1. PtSnS [Pca2₁], (100) face, film thickness 12.2 Å: DFT-PBEsol surface energy per unit area 1.16 J/m²
2. cobalt phosphoselenide [Pbca], (001) face, film thickness 5.5 Å: DFT-HSE06 IP 5.31 eV
3. Y₆TaNbO₁₄ [C2/m]: DFT-HSE06 cell length a 10.47 Å, b-axis lattice constant 7.400 Å, c 7.453 Å
4. LaCoGe2 [Cmcm], (001) surface, 10.5 Å film: DFT-r2SCAN net magnetization 0.13 μB per atom